formula  case  functional  remark  Bader charge of Al (with the core hole, counting its charge) [e]
AlN (0001) face with adsorbed fluorine (F/top-layer Al atomic ratio = 0.75)  surface Al atom (bonded to 3 N; 2.0 Å below the adsorbate-free surface's top heavy atom) beside reacted ZnEt2 (split into C2H5Zn (on F) and C2H5 (on Al)), adsorbate coverage of 1.00 per nm²  r2SCAN on r2SCAN+rVV10 geometries  the slab has an unscreened polarization field; other products may be lower; less sure, as electrons probably drifted into a level that the hole pulls down  2.49